Relaxed structures from a DFT study of these cases:
- C on O's site with added F near the interface of amorphous HfO2 on amorphous InGaZnO4
- C on O's site near the interface of amorphous HfO2 on amorphous InGaZnO4

They can include metastable forms and reference structures, such as a clean host or a free molecule. Learned potentials proposed many of the starting structures, and made any amorphous part.

A periodic cell (CGa20Hf40In20O159Zn20, charge +1, net moment 1 μB), relaxed in r2SCAN:
260
Lattice="11 0 0 0 11 0 0 0 26.3517" pbc="T T T"
O 7.811 1.047 0.051
O 6.035 8.393 0.089
In 1.714 9.309 0.227
O 5.16 0.071 0.439
O 4.366 5.698 0.431
Ga 0.845 4.341 0.718
O 3.434 8.27 0.663
In 9.478 2.186 0.878
O 10.346 5.586 0.903
Zn 5.231 2.001 0.984
O 0.242 7.949 1.11
O 7.598 9.783 1.533
Zn 7.009 7.564 1.596
O 7.196 5.478 1.675
In 4.846 9.579 1.825
O 0.758 10.297 1.842
In 1.879 1.058 1.911
In 9.7 9.608 1.856
O 0.744 2.855 1.981
O 1.844 5.377 1.969
Zn 7.263 0.595 2.099
O 3.664 2.172 2.184
In 3.637 6.621 2.192
Ga 8.987 5.534 2.302
O 8.828 7.501 2.273
O 6.608 2.434 2.355
Ga 0.671 6.783 2.485
O 9.264 0.851 2.607
O 9.218 3.671 2.672
Zn 6.155 4.24 2.771
O 5.369 7.762 2.758
O 3.223 10.467 2.819
Zn 2.961 3.801 2.879
O 2.008 7.833 3.155
O 4.527 4.931 3.442
O 5.859 10.873 3.446
Ga 1.653 9.632 3.583
Zn 4.244 0.969 3.707
O 10.477 5.95 3.651
Zn 8.127 2.468 3.831
In 0.123 3.856 3.802
O 10.367 9.336 3.923
O 1.273 0.636 4.08
O 7.725 5.998 4.41
In 9.156 7.658 4.5
In 10.238 0.418 4.579
O 2.032 4.005 4.577
In 5.828 7.175 4.7
Ga 6.847 10.385 4.893
O 3.731 6.861 5.014
O 7.305 8.653 4.992
O 6.851 3.253 5.106
O 8.197 0.698 5.192
O 10.279 2.613 5.22
O 3.821 1.739 5.419
In 3.697 4.818 5.536
O 2.146 9.474 5.451
Ga 7.35 4.863 5.808
In 2.086 0.666 6.085
Zn 5.524 2.174 6.064
Ga 3.067 8.056 6.19
O 5.738 5.649 6.298
O 10.014 7.584 6.418
O 6.081 0.092 6.457
O 0.056 10.798 6.49
Zn 0.468 8.865 6.696
O 4.786 8.546 6.836
Ga 10.736 3.065 6.95
Ga 7.888 0.984 7.057
O 0.215 4.787 7.325
O 8.479 4.965 7.262
O 1.851 7.503 7.443
Ga 9.928 6.124 7.468
O 3.341 4.54 7.571
Ga 4.938 10.196 7.586
O 1.088 1.945 7.683
Zn 5.683 7.017 7.692
O 6.604 2.221 7.779
O 9.27 2.191 7.794
O 3.231 10.867 7.766
O 8.624 10.549 7.934
Zn 1.811 5.667 8.101
In 10.517 0.428 8.446
O 7.314 7.409 8.629
In 7.843 3.62 8.792
O 0.762 9.647 8.919
Zn 5.444 1.592 9.204
Zn 2.148 2.288 9.224
Ga 4.314 4.613 9.167
O 10.5 6.641 9.225
O 4.595 6.539 9.271
In 7.799 9.267 9.318
Ga 2.514 10.127 9.31
O 5.632 10.618 9.312
O 3.996 2.766 9.62
O 6.195 4.592 9.604
Ga 0.141 8.267 9.989
O 3.689 8.904 10.032
O 2.491 5.468 10.11
O 9.306 3.941 10.202
In 6.461 6.547 10.423
O 2.514 0.541 10.473
O 10.473 0.955 10.48
Ga 9.813 5.659 10.637
Ga 3.272 7.137 10.574
O 9.523 8.857 10.603
O 6.586 2.083 10.794
O 1.496 2.94 10.945
Ga 5.121 9.672 10.93
O 1.526 7.886 11.148
O 6.636 8.61 11.104
In 8.489 0.24 11.246
In 10.492 2.858 11.513
O 8.324 6.325 11.468
Zn 1.007 0.315 11.728
Ga 1.891 4.598 11.717
In 3.718 1.995 11.762
C 5.997 1.845 11.891
O 0.058 5.148 11.884
O 4.686 6.815 11.99
O 3.619 4.063 12.174
In 8.778 8.361 12.507
O 0.305 9.871 12.728
O 4.745 9.86 12.71
O 6.75 1.545 12.874
Ga 4.664 5.254 12.999
Ga 1.099 8.23 13.006
O 10.703 1.582 13.125
Zn 7.907 5.428 13.187
O 8.39 10.341 13.221
O 2.572 1.006 13.25
O 6.282 4.49 13.38
O 2.052 6.539 13.433
Zn 5.675 8.232 13.378
O 10.453 7.386 13.46
O 1.302 3.896 13.591
O 7.419 7.403 13.761
Zn 3.392 10.319 14.019
Zn 10.13 10.833 14.001
O 9.39 4.606 14.073
Hf 0.185 5.57 14.13
Hf 1.276 2.11 14.398
O 2.058 8.774 14.62
O 4.308 5.395 14.842
Hf 7.142 1.078 14.854
O 5.279 2.207 15.16
Hf 3.058 6.957 15.229
O 4.785 8.164 15.161
Zn 8.359 7.14 15.439
O 0.638 0.207 15.523
O 7.681 2.928 15.533
Hf 5.91 4.144 15.46
O 8.896 0.48 15.58
O 10.847 2.81 15.789
O 1.522 5.629 15.849
O 5.988 10.845 15.849
O 2.639 2.487 15.897
O 7.272 5.565 16.028
O 10.016 6.142 15.987
O 3.356 10.605 15.954
Hf 9.136 4.247 16.206
Hf 1.495 9.637 16.548
Hf 4.304 1.243 16.612
O 7.68 8.492 16.633
Hf 5.759 9.008 16.738
Hf 10.267 1.128 16.851
O 2.491 7.784 17.086
O 10.852 8.328 17.098
O 5.365 4.211 17.399
Hf 1.711 3.401 17.458
Hf 0.577 6.461 17.507
O 10.835 4.338 17.602
O 5.191 7.344 17.836
O 8.275 4.507 18.016
O 5.683 1.42 18.069
O 10.326 10.553 18.053
Hf 6.657 5.911 18.202
Hf 9.046 8.829 18.185
O 2.244 10.278 18.244
O 9.2 2.013 18.312
O 3.31 2.316 18.335
O 0.87 1.848 18.362
O 2.075 5.179 18.549
O 5.015 9.848 18.506
O 7.857 10.376 18.739
O 8.064 7.17 19.007
Hf 3.494 8.452 19.016
Hf 5.097 3.163 19.192
Hf 9.76 3.839 19.313
O 10.528 6.058 19.311
O 1.558 7.743 19.599
Hf 9.462 0.5 19.744
Hf 2.418 0.784 19.682
Hf 6.181 0.21 19.802
O 5.762 5.171 19.782
O 9.891 8.734 20.049
O 6.729 2.423 20.167
O 4.41 1.213 20.373
Hf 1.345 5.744 20.404
O 0.371 0.16 20.583
O 8.548 4.807 20.553
O 4.173 7.521 20.622
O 2.874 9.879 20.564
O 0.435 3.975 20.659
O 9.565 2.286 20.803
O 4.019 3.791 20.818
Hf 9.197 6.738 20.878
Hf 0.698 9.088 21.043
O 7.97 0.233 21.062
O 2.152 1.945 21.363
O 5.88 9.867 21.432
Hf 4.609 5.656 21.639
Hf 7.467 3.482 21.715
O 0.119 6.983 21.736
O 7.787 7.809 21.808
Hf 0.29 2.24 21.906
O 2.488 5.913 22.019
Hf 4.028 2.296 22.324
O 6.468 5.15 22.309
Hf 4.092 9.182 22.265
Hf 7.816 9.747 22.432
O 2 8.666 22.579
O 10.001 9.526 22.555
O 3.942 0.175 22.822
O 6.068 2.387 22.847
O 8.942 5.69 22.866
O 5.022 7.364 23.07
O 4.094 4.264 23.232
O 8.61 2.913 23.284
O 0.529 0.809 23.444
O 0.342 3.409 23.511
Hf 7.215 6.692 23.535
Hf 1.47 6.947 23.491
O 8.465 0.064 24.039
O 7.215 8.715 24.122
O 3.175 2.071 24.258
Hf 9.628 4.426 24.361
Hf 10.344 10.393 24.384
O 6.071 0.268 24.523
O 3.897 9.24 24.493
Hf 7.198 2.006 24.6
O 0.045 6.007 24.629
O 2.909 6.34 24.716
Hf 4.072 0.22 24.855
O 5.852 5.822 24.865
O 0.568 8.605 24.881
Hf 1.149 2.042 25.01
Hf 3.979 4.341 25.203
O 8.443 6.299 25.276
Hf 4.554 7.411 25.319
O 5.507 2.987 25.671
O 8.196 3.583 25.653
Hf 7.233 10.025 25.789
O 10.737 0.787 25.912
O 10.708 3.34 25.915
Hf 10.114 7.256 25.914
O 9.265 9.229 25.922
O 2.228 3.671 25.998
O 2.339 0.385 26.098
Zn 6.94 4.96 26.21

A periodic cell (CGa20Hf40In20O159Zn20), relaxed in r2SCAN:
260
Lattice="11 0 0 0 11 0 0 0 26.3517" pbc="T T T"
O 7.899 1.078 0.044
O 6.054 8.433 0.109
In 1.711 9.354 0.26
O 5.213 0.119 0.45
O 4.374 5.739 0.434
Ga 0.848 4.391 0.704
O 3.435 8.309 0.673
In 9.554 2.173 0.902
O 10.351 5.624 0.872
Zn 5.225 2.053 0.969
O 0.185 7.996 1.152
O 7.645 9.816 1.536
Zn 6.967 7.507 1.582
O 7.181 5.455 1.654
In 4.881 9.605 1.81
In 1.887 1.097 1.887
In 9.701 9.567 1.906
O 0.749 10.336 1.888
Zn 7.269 0.635 2.045
O 0.74 2.886 1.975
O 1.826 5.445 1.964
O 3.666 2.216 2.186
Ga 8.989 5.545 2.228
In 3.635 6.655 2.189
O 6.636 2.465 2.29
O 8.757 7.475 2.336
Ga 0.654 6.837 2.525
O 9.242 0.93 2.704
O 9.216 3.707 2.652
Zn 2.923 3.848 2.817
Zn 6.156 4.228 2.807
O 5.357 7.784 2.784
O 3.253 10.552 2.752
O 1.991 7.904 3.163
O 4.508 4.921 3.43
O 5.866 10.917 3.403
Ga 1.764 9.715 3.592
Zn 4.257 1.03 3.723
O 10.456 5.97 3.66
Zn 8.158 2.428 3.82
In 0.064 3.858 3.805
O 10.248 9.31 3.98
O 1.259 0.635 4.125
O 1.974 4.008 4.513
O 7.611 5.959 4.519
In 9.078 7.603 4.548
In 10.233 0.371 4.655
In 5.758 7.145 4.747
Ga 6.859 10.375 4.822
O 3.661 6.827 4.936
O 6.757 3.138 5.007
O 7.231 8.628 5.01
O 10.196 2.618 5.217
O 8.219 0.584 5.311
O 3.781 1.82 5.436
O 2.458 9.608 5.367
In 3.609 4.792 5.495
Ga 7.201 4.704 5.804
In 2.108 0.639 6.138
Ga 3.03 8.043 6.112
Zn 5.502 2.091 6.162
O 5.964 0.065 6.313
O 5.589 5.487 6.31
O 9.784 7.545 6.541
O 0.107 10.702 6.545
O 4.8 8.319 6.833
Zn 0.263 8.798 6.872
Ga 10.578 3.079 6.968
Ga 7.781 0.799 7.175
O 8.289 4.697 7.264
O 1.731 7.571 7.296
O 10.839 4.826 7.434
Ga 4.922 10.046 7.434
O 2.985 4.726 7.455
O 0.988 1.952 7.626
Ga 9.403 6.165 7.679
O 6.569 2.14 7.831
O 9.222 2.058 7.81
Zn 5.735 6.807 7.76
O 3.282 10.765 7.823
Zn 1.414 5.785 7.964
O 8.658 10.405 8.036
In 10.467 0.384 8.527
O 7.581 6.899 8.535
O 6.2 10.032 8.753
In 7.913 3.428 8.908
O 0.713 9.585 8.967
Ga 3.794 4.651 9.109
Zn 1.937 2.255 9.225
In 7.897 8.83 9.186
O 4.739 6.237 9.327
O 10.397 6.681 9.311
O 3.806 2.852 9.414
Ga 2.509 10.032 9.365
Zn 5.322 1.692 9.576
C 6.04 10.924 9.891
O 2.327 5.54 10.035
O 3.779 8.844 9.979
Ga 0.06 8.301 10.146
O 6.464 4.173 10.217
O 2.217 0.5 10.401
O 9.374 3.856 10.362
O 9.922 0.904 10.491
Ga 3.224 7.154 10.616
O 9.411 8.91 10.642
Ga 9.769 5.62 10.721
In 6.439 6.265 10.681
O 6.644 8.368 10.939
O 1.336 2.792 10.989
In 7.907 0.459 11.13
Ga 5.202 9.646 11.093
O 1.537 7.949 11.177
Zn 0.563 0.554 11.558
Ga 1.689 4.472 11.639
O 8.332 6.259 11.646
O 5.317 1.712 11.702
In 3.33 1.955 11.71
O 0.083 5.305 11.933
O 4.561 6.805 11.942
Zn 6.402 3.219 11.983
O 3.466 4.101 12.066
In 9.767 3.074 12.317
In 8.641 8.35 12.543
O 0.271 9.907 12.569
O 7.889 2.068 12.653
O 4.574 9.63 12.799
Ga 4.346 5.338 13.009
O 8.079 10.437 12.976
Ga 1.074 8.316 13.052
O 10.773 1.527 13.209
O 6.108 4.66 13.232
O 2.635 0.97 13.384
O 10.435 7.457 13.437
O 2.063 6.664 13.509
O 1.236 3.88 13.609
Zn 5.609 8.238 13.553
Zn 7.848 5.708 13.715
O 7.286 7.537 13.828
Zn 10.106 10.705 13.816
O 9.435 4.478 13.926
Hf 0.24 5.646 14.132
Zn 3.369 10.306 14.162
Hf 7.376 0.898 14.54
Hf 1.384 2.082 14.484
O 1.922 8.879 14.73
O 4.22 5.502 14.844
O 5.638 2.255 15.05
Hf 2.988 7.125 15.34
O 4.712 8.223 15.302
Hf 5.691 4.225 15.407
O 8.914 10.829 15.351
O 0.644 0.297 15.539
O 8.395 2.307 15.61
O 7.382 5.154 15.661
O 6.087 10.819 15.696
O 2.846 2.588 15.868
O 0.04 2.77 15.938
O 1.627 5.633 15.859
O 10.165 5.949 15.889
O 3.383 10.708 16.082
Hf 9.19 4.194 16.191
Hf 9.951 1.104 16.522
Hf 4.505 1.278 16.518
Hf 1.288 9.739 16.718
Hf 5.819 9.052 16.793
O 7.487 8.048 16.925
O 10.773 8.245 17.099
O 2.368 7.861 17.162
O 5.406 4.288 17.35
Hf 0.547 6.391 17.436
Hf 1.751 3.35 17.491
O 10.874 4.327 17.658
O 10.456 10.588 17.812
O 5.057 7.404 17.893
O 5.834 1.468 18.032
O 8.3 4.598 17.957
Hf 6.733 6.1 18.144
Hf 9.022 8.752 18.13
O 9.32 1.984 18.249
O 3.461 2.292 18.273
O 2.223 10.281 18.354
O 5.094 9.918 18.544
O 7.939 10.404 18.541
O 2.094 5.148 18.56
O 1.018 1.997 18.697
Hf 3.521 8.509 19.023
Hf 5.208 3.221 19.153
O 8.106 7.181 19.19
Hf 9.806 3.779 19.298
O 10.574 6.136 19.316
Hf 9.661 0.433 19.616
Hf 6.299 0.258 19.746
Hf 2.547 0.855 19.688
O 5.833 5.306 19.706
O 1.654 7.787 19.71
O 9.963 8.934 19.969
O 6.838 2.515 20.156
O 4.552 1.287 20.377
Hf 1.37 5.775 20.374
O 8.625 4.792 20.539
O 0.492 0.175 20.612
O 2.987 9.94 20.617
O 9.681 2.206 20.732
O 0.401 4.049 20.734
O 4.259 7.61 20.657
O 4.153 3.844 20.788
O 8.106 0.173 20.905
Hf 9.249 6.706 20.908
Hf 0.773 9.134 21.047
O 2.256 2.006 21.391
O 5.976 9.941 21.448
Hf 4.664 5.736 21.587
Hf 7.516 3.563 21.728
O 0.148 7.034 21.755
Hf 0.362 2.249 21.863
O 7.894 7.847 21.852
O 2.54 5.947 21.984
Hf 4.112 2.352 22.319
O 6.503 5.226 22.285
Hf 4.174 9.243 22.254
Hf 7.896 9.795 22.388
O 2.069 8.705 22.608
O 10.072 9.556 22.575
O 4.02 0.246 22.839
O 6.151 2.44 22.871
O 8.948 5.665 22.861
O 5.078 7.409 23.089
O 8.718 2.906 23.224
O 4.141 4.308 23.208
Hf 1.524 6.977 23.449
O 0.598 0.832 23.453
O 0.403 3.413 23.514
Hf 7.242 6.75 23.557
O 8.519 0.138 24.003
O 7.246 8.788 24.111
O 3.253 2.143 24.299
Hf 9.691 4.437 24.324
Hf 10.399 10.43 24.376
O 3.961 9.29 24.508
O 6.125 0.326 24.551
Hf 7.32 2.007 24.556
O 0.09 6.038 24.604
O 2.949 6.361 24.701
Hf 4.126 0.263 24.864
O 5.881 5.866 24.879
O 0.614 8.648 24.904
Hf 1.196 2.086 24.997
Hf 3.992 4.373 25.174
O 8.475 6.397 25.258
Hf 4.573 7.444 25.312
O 8.228 3.634 25.569
O 5.562 3.094 25.71
Hf 7.278 10.049 25.783
O 10.803 0.82 25.93
O 10.73 3.362 25.918
Hf 10.148 7.295 25.872
O 9.297 9.273 25.904
O 2.246 3.721 26.015
O 2.384 0.412 26.115
Zn 6.854 4.847 26.212

A periodic cell (CGa20Hf40In20O159Zn20, charge -1, net moment 1 μB), relaxed in r2SCAN:
260
Lattice="11 0 0 0 11 0 0 0 26.3517" pbc="T T T"
O 7.891 1.074 0.038
O 6.057 8.427 0.105
In 1.715 9.345 0.262
O 5.2 0.109 0.443
O 4.374 5.738 0.425
Ga 0.85 4.385 0.707
O 3.437 8.295 0.662
In 9.539 2.183 0.897
O 10.349 5.623 0.859
Zn 5.223 2.049 0.971
O 0.187 7.988 1.139
O 7.63 9.818 1.533
Zn 6.957 7.508 1.597
O 7.177 5.455 1.657
In 4.862 9.597 1.81
In 1.865 1.092 1.884
In 9.687 9.563 1.899
O 0.724 10.335 1.861
O 0.73 2.884 1.97
O 1.824 5.43 1.968
Zn 7.264 0.631 2.065
O 3.65 2.201 2.169
Ga 8.988 5.547 2.217
In 3.637 6.63 2.205
O 6.637 2.458 2.284
O 8.757 7.479 2.324
Ga 0.652 6.827 2.515
O 9.214 3.704 2.632
O 9.24 0.919 2.686
O 3.216 10.528 2.741
Zn 2.924 3.824 2.85
Zn 6.173 4.221 2.834
O 5.346 7.781 2.79
O 1.986 7.901 3.134
O 4.506 4.895 3.42
O 5.838 10.906 3.407
O 10.447 5.968 3.649
Ga 1.699 9.703 3.576
Zn 4.215 1 3.703
Zn 8.176 2.437 3.828
In 0.058 3.856 3.805
O 10.278 9.298 3.965
O 1.234 0.643 4.107
O 1.96 4 4.537
O 7.6 5.961 4.527
In 9.075 7.597 4.55
In 10.213 0.369 4.638
In 5.733 7.155 4.767
Ga 6.83 10.368 4.833
O 3.615 6.775 4.9
O 6.762 3.155 4.997
O 7.236 8.63 4.986
O 10.149 2.627 5.205
O 8.19 0.601 5.28
O 3.742 1.798 5.405
O 2.352 9.579 5.357
In 3.612 4.755 5.529
Ga 7.187 4.719 5.824
In 2.077 0.625 6.133
Zn 5.476 2.084 6.063
Ga 2.992 8.02 6.054
O 5.567 5.495 6.315
O 5.971 0.048 6.356
O 0.047 10.709 6.538
O 9.756 7.56 6.553
O 4.777 8.301 6.719
Zn 0.257 8.8 6.863
Ga 10.542 3.093 6.959
Ga 7.755 0.845 7.131
O 8.226 4.739 7.323
O 1.72 7.556 7.276
O 10.788 4.843 7.42
O 2.969 4.68 7.518
Ga 4.925 9.987 7.469
O 0.95 1.964 7.622
Ga 9.354 6.206 7.718
O 9.169 2.091 7.803
O 6.508 2.181 7.777
Zn 5.702 6.839 7.758
O 3.261 10.749 7.787
Zn 1.392 5.766 7.866
O 8.553 10.49 8.091
In 10.432 0.393 8.508
O 7.534 6.954 8.598
O 0.678 9.59 8.947
O 5.921 9.868 8.942
In 7.891 3.446 8.956
Zn 1.898 2.296 9.218
Ga 3.782 4.66 9.182
In 7.759 8.932 9.211
Zn 5.414 1.68 9.293
O 4.745 6.243 9.329
O 10.376 6.69 9.331
Ga 2.475 10.031 9.33
O 3.808 2.833 9.512
O 3.704 8.848 10.003
Ga 0.002 8.331 10.141
O 2.369 5.531 10.171
O 6.423 4.159 10.289
O 2.239 0.517 10.369
O 9.346 3.87 10.407
O 9.989 0.919 10.485
O 9.358 8.961 10.635
Ga 9.757 5.639 10.742
In 6.444 6.324 10.654
Ga 3.184 7.193 10.7
C 5.816 0.713 10.934
Ga 5.231 9.783 10.906
O 1.34 2.8 11.007
O 6.639 8.468 11.054
In 8.056 0.54 11.205
O 1.462 7.947 11.19
Zn 0.617 0.605 11.581
In 3.39 1.923 11.615
Ga 1.718 4.457 11.713
O 8.309 6.286 11.662
Zn 6.495 3.207 11.998
O 0.05 5.255 11.969
O 4.58 6.765 11.959
O 5.413 1.506 12.08
O 3.514 4.002 12.143
In 9.832 3.167 12.383
In 8.598 8.39 12.544
O 0.296 9.961 12.587
O 4.453 9.586 12.662
O 7.958 2.149 12.764
Ga 4.405 5.287 13.011
Ga 1.059 8.352 13.049
O 8.168 10.488 13.044
O 10.795 1.569 13.233
O 2.667 1.016 13.329
O 6.15 4.619 13.284
O 10.42 7.487 13.437
Zn 5.56 8.256 13.394
O 2.057 6.683 13.493
O 1.244 3.919 13.638
Zn 7.83 5.768 13.757
O 7.239 7.584 13.841
Zn 10.128 10.739 13.845
O 9.426 4.547 13.994
Zn 3.41 10.322 14.087
Hf 0.238 5.702 14.157
Hf 1.434 2.099 14.475
Hf 7.42 0.945 14.577
O 1.912 8.884 14.735
O 4.225 5.496 14.841
O 5.675 2.277 15.091
O 4.73 8.231 15.241
Hf 3.01 7.146 15.31
Hf 5.702 4.246 15.438
O 8.95 10.875 15.413
O 0.685 0.334 15.543
O 8.435 2.353 15.66
O 7.374 5.217 15.732
O 6.109 10.84 15.701
O 2.888 2.605 15.865
O 0.097 2.806 15.945
O 1.642 5.667 15.863
O 10.186 6.006 15.929
O 3.399 10.722 16.018
Hf 9.212 4.24 16.211
Hf 4.529 1.273 16.516
Hf 10.005 1.148 16.551
Hf 5.837 9.041 16.729
Hf 1.332 9.762 16.692
O 7.527 8.086 16.906
O 10.818 8.281 17.11
O 2.418 7.882 17.151
O 5.404 4.3 17.376
Hf 1.772 3.369 17.481
Hf 0.589 6.427 17.452
O 10.898 4.352 17.666
O 10.49 10.617 17.829
O 5.092 7.404 17.863
O 5.855 1.476 18.036
O 8.323 4.605 17.984
Hf 6.758 6.105 18.135
Hf 9.05 8.78 18.117
O 9.345 2.005 18.277
O 3.479 2.296 18.271
O 2.28 10.307 18.325
O 5.125 9.92 18.501
O 2.122 5.162 18.562
O 7.977 10.429 18.559
O 1.037 2.013 18.685
Hf 3.555 8.52 18.996
Hf 5.224 3.225 19.158
O 8.131 7.197 19.172
Hf 9.835 3.799 19.309
O 10.597 6.144 19.323
Hf 9.674 0.449 19.627
Hf 6.318 0.259 19.733
Hf 2.566 0.866 19.678
O 5.859 5.316 19.708
O 1.67 7.796 19.683
O 9.981 8.928 19.97
O 6.857 2.52 20.156
O 4.569 1.289 20.373
Hf 1.395 5.786 20.374
O 0.514 0.18 20.604
O 8.649 4.806 20.551
O 4.275 7.612 20.636
O 3.005 9.942 20.599
O 0.434 4.058 20.737
O 9.698 2.222 20.752
O 4.167 3.85 20.787
O 8.115 0.189 20.916
Hf 9.265 6.727 20.901
Hf 0.795 9.139 21.031
O 2.275 2.011 21.387
O 5.986 9.941 21.432
Hf 4.684 5.744 21.581
Hf 7.535 3.566 21.726
O 0.169 7.046 21.75
O 7.899 7.853 21.844
Hf 0.384 2.259 21.868
O 2.56 5.963 21.984
Hf 4.186 9.245 22.242
Hf 4.127 2.355 22.319
O 6.519 5.224 22.287
Hf 7.904 9.802 22.386
O 2.082 8.715 22.598
O 10.073 9.565 22.569
O 4.028 0.244 22.832
O 6.162 2.441 22.864
O 8.966 5.683 22.862
O 5.088 7.407 23.074
O 8.72 2.92 23.238
O 4.152 4.309 23.206
O 0.605 0.836 23.447
Hf 1.532 6.99 23.449
O 0.41 3.421 23.513
Hf 7.253 6.752 23.553
O 8.52 0.143 23.998
O 7.25 8.791 24.106
O 3.258 2.142 24.292
Hf 9.691 4.448 24.334
Hf 10.399 10.436 24.373
O 6.123 0.33 24.548
O 3.971 9.285 24.496
Hf 7.318 2.013 24.561
O 0.099 6.045 24.599
O 2.954 6.361 24.692
Hf 4.123 0.258 24.86
O 5.891 5.87 24.875
O 0.617 8.652 24.893
Hf 1.197 2.087 24.997
Hf 3.992 4.373 25.172
O 8.482 6.389 25.253
Hf 4.58 7.441 25.312
O 8.23 3.635 25.582
O 5.563 3.092 25.706
Hf 7.271 10.051 25.783
O 10.794 0.83 25.917
O 10.733 3.365 25.912
Hf 10.15 7.299 25.864
O 9.295 9.275 25.897
O 2.247 3.72 26.007
O 2.375 0.406 26.099
Zn 6.845 4.845 26.22
